Compound & Symmetry & Theory & Mean plasma frequency in r2SCAN [eV] \\
\hline
rhombohedral Sb1 Te4 & R$\bar{3}$m, No. 166 & r2SCAN, from the Fermi surface & 6.20 \\
As3Se2 & R-3m & r2SCAN, from the Fermi surface & 4.98 \\
rhombohedral Cu4 Te3 & R$\bar{3}$m, No. 166 & r2SCAN, from the Fermi surface & 3.88 \\
hexagonal K1 S2 Sn1 & P6$_3$/mmc, No. 194 & r2SCAN, from the Fermi surface & 2.84 \\
rhombohedral As2 Na1 Sn2 & R$\bar{3}$m, No. 166 & r2SCAN, from the Fermi surface & 2.69 \\
rhombohedral As2 Pb1 Sn2 & R$\bar{3}$m, No. 166 & r2SCAN, from the Fermi surface & 4.34 \\
rhombohedral As2 In2 K1 & R$\bar{3}$m, No. 166 & r2SCAN, from the Fermi surface & 2.06 \\
rhombohedral Se4 Sn1 Ta2 & R$\bar{3}$m, No. 166 & r2SCAN, from the Fermi surface & 3.54 \\
mitrofanovite Pt$_3$Te$_4$ & - & r2SCAN, from the Fermi surface & 4.75 \\
Sb2Te & P-3m1 & r2SCAN, from the Fermi surface & 8.97 \\
CaYTe2 & P-3m1 & r2SCAN, from the Fermi surface & 3.19 \\
rhombohedral Au4 Sb3 & R$\bar{3}$m, No. 166 & r2SCAN, from the Fermi surface & 8.04 \\